## palladium diffusion along the coincidence-site-lattice interface between copper (111) and nitrogen-terminated TiN(111), matched at 4:3 surface cells, rotated by 30°, TiN strained by -2.4% and -2.4%
PBEsol results
remark: the same calculation in r2SCAN missed its lab check; an idealized interface
migration barrier of the Pd_Cu–V_Cu complex in the [-101] direction: 1.28 eV
migration barrier of the Pd_Cu–V_Cu complex in the [1-21] direction: 1.28 eV